LuWO<sub>4</sub> (P2/c, #13), substitutional Ta impurity at the W site, 1 in 4 / r²SCAN / cell parameter a 5.052 angstrom / b 5.473 angstrom / unit-cell edge length c 5.175 angstrom / ⟨d⟩ from the doped site to its 6 NNs 2.013 angstrom / lattice volume change on a per-atom basis 0.353 %
Ca<sub>2</sub>Bi<sub>2</sub>O<sub>7</sub> (Imma, #74), substitutional As impurity at the Bi site (site 1 of 2), 1 in 8 / r²SCAN / cell parameter a 7.564 angstrom / b 10.51 angstrom / unit-cell edge length c 7.598 angstrom / ⟨d⟩ from the doped site to its 6 NNs 1.859 angstrom / lattice volume change on a per-atom basis -2.843 %
Hf<sub>4</sub>Co<sub>7</sub>Ge<sub>6</sub> (Im-3m, #229), substitutional Cd impurity at the Ge site, 1 in 12 / r²SCAN / cell parameter a 7.808 angstrom / ⟨d⟩ from the doped site to its 5 NNs 2.612 angstrom / lattice volume change on a per-atom basis 1.130 %
brownmillerite-type Sr<sub>2</sub>In<sub>2</sub>O<sub>5</sub>, substitutional Hg impurity at the In site (6-fold site), 1 in 8 / r²SCAN / cell parameter a 15.97 angstrom / b 6.083 angstrom / unit-cell edge length c 5.828 angstrom / ⟨d⟩ from the doped site to its 6 NNs 2.287 angstrom / lattice volume change on a per-atom basis 0.827 %
MnRu<sub>2</sub>As (Fm-3m, #225) / r²SCAN / cell parameter a 5.997 angstrom
Ga<sub>4</sub>PAs<sub>2</sub>Sb (Pm, #6) / r²SCAN / cell parameter a 7.020 angstrom / b 4.050 angstrom / unit-cell edge length c 7.026 angstrom
HfCu<sub>3</sub> (Pmmn, #59) / r²SCAN / cell parameter a 4.399 angstrom / b 5.586 angstrom / unit-cell edge length c 4.518 angstrom / density 11.04 g/cm^3 / mean distance to the closest neighbouring atom 2.544 angstrom / Cu–neighbour distance averaged over the 12 closest atoms 2.696 angstrom
V<sub>4</sub>InC<sub>2</sub>Sb (P-6m2, #187) / r²SCAN / cell parameter a 3.119 angstrom / unit-cell edge length c 12.79 angstrom
Rh<sub>3</sub>Cu (R-3m, #166) / r²SCAN / cell parameter a 2.676 angstrom / unit-cell edge length c 25.69 angstrom / density 11.64 g/cm^3 / mean distance to the closest neighbouring atom 2.626 angstrom / min. internuclear distance 2.611 angstrom
ordered PbS<sub>0.2</sub>Se<sub>0.8</sub> (Immm, #71) / HSE06 / cell parameter a 4.331 angstrom / b 6.132 angstrom / unit-cell edge length c 21.67 angstrom / density 7.986 g/cm^3 / mean distance to the closest neighbouring atom 3.046 angstrom / Se–neighbour distance averaged over the 6 closest atoms 3.075 angstrom
Ga<sub>6</sub>Al<sub>2</sub>AsSb<sub>7</sub> (Cm, #8) / r²SCAN / cell parameter a 29.24 angstrom / b 4.291 angstrom / unit-cell edge length c 7.423 angstrom / ∠(a, c) of the conventional cell 104.7 degrees
CrCo<sub>4</sub>Ga<sub>3</sub> (P4/mmm, #123) / PBEsol / cell parameter a 2.840 angstrom / unit-cell edge length c 11.29 angstrom